Task: estimate the rVV10 result for Ti3Se2 (space group I4/mmm).
Answer: bulk modulus 58 GPa

Task: estimate the PET-OMat-S (machine-learned potential) result for SnCo2Fe8Si (space group I4/mmm).
Answer: bulk modulus 154 GPa

Q: What does PBEsol give for NiAg2Sr2O2Se2 (space group I4/mmm)?
A: The bulk modulus is 75 GPa.

Q: What does SevenNet-l3i5 (machine-learned potential) give for NiAsTe (space group Pmn2_1)?
A: The bulk modulus is 90 GPa.

Q: What does MACE-MPA-0 (machine-learned potential) give for PbHf4Ge (space group I422)?
A: The bulk modulus is 119 GPa.

Q: What does PET-OMAD-S (machine-learned potential) give for rock-salt RbCl (space group Fm-3m)?
A: The bulk modulus is 16 GPa.
Experimentally, RbCl (Fm-3m) has a bulk modulus of 15.6 GPa (rocksalt, 293 K).

Q: What does PET-OMAD-S (machine-learned potential) give for ZrGeC2 (space group P3m1)?
A: The bulk modulus is 148 GPa.

Task: estimate the rVV10 result for ZrPt2Se4Te2 (space group P3m1).
Answer: bulk modulus 45 GPa

Task: estimate the SevenNet-l3i5 (machine-learned potential) result for In2PtRhTi2 (space group P-6m2).
Answer: bulk modulus 140 GPa

Task: estimate the PBEsol result for NbZrCO (space group P4/mmm).
Answer: bulk modulus 269 GPa

Task: estimate the PBEsol result for CsRbV2N4 (space group F-43m).
Answer: bulk modulus 112 GPa

Q: What does PBEsol give for Ru2Ti (space group Cmmm)?
A: The bulk modulus is 245 GPa.

Q: What does MACE-MPA-0 (machine-learned potential) give for Ga4NP2Sb (space group P3m1)?
A: The bulk modulus is 60 GPa.

Task: estimate the HSE06 result for CaCdAl8O14 (space group C2).
Answer: bulk modulus 131 GPa

Q: What does PBEsol give for AgZn3Ca6Ba2 (space group I4mm)?
A: The bulk modulus is 24 GPa.

Task: estimate the MACE-MPA-0 (machine-learned potential) result for MoPt2Al (space group P4/mmm).
Answer: bulk modulus 226 GPa